Calculated properties

## reaction Rh(acac)2* + O* → Rh(acac)* + CH3C(O)2CHC(CH3)O* on Rh(211), acac: acetylacetonate
harmonic transition-state theory on r2SCAN+rVV10//rev-vdW-DF2 results
remark: the same calculation in rev-vdW-DF2 missed its lab check on barriers; DFT didn't follow the whole path; the slab's lower magnetic state isn't used; further bonds break past the saddle
log10 of the forward rate constant in s⁻¹ at 200 °C, per site at unit coverages: -7.7
log10 of the forward rate constant in s⁻¹ at 300 °C, per site at unit coverages: -4.1
log10 of the forward rate constant in s⁻¹ at 400 °C, per site at unit coverages: -1.5
log₁₀(k_−1/s⁻¹), reverse step, per site with θ = 1 for each reacting adsorbate, T = 300 °C: 0.3

## cubic rocksalt (B1) GaN with zinc and niobium substituting 8.33% and 4.17% of the cations, respectively, stress-free, one quasi-random Ga42Zn4Nb2N48 cell
LDA results
remark: not checked against measurements
lattice parameter a: 4.207 Å

## pair of neutral Mo and Lu atoms in vacuum, lowest electronic state found
scalar-relativistic r2SCAN results
HOMO energy at 0.35 Å: -3.96 eV
HOMO energy at 0.4 Å: -2.74 eV
HOMO energy at 0.45 Å: -3.90 eV
HOMO energy at 0.5 Å: -4.88 eV
HOMO energy at 0.6 Å: -4.92 eV
HOMO energy at 0.7 Å: -5.25 eV

## HN(CH3)2 adsorbate on Si-terminated RhSi(011) with the MnP structure (lattice axes b < a < c)
rev-vdW-DF2 results
nearest surface Si distance from adsorbate N: 1.98 Å
carbon–nitrogen bond length in the adsorbate: 1.49 Å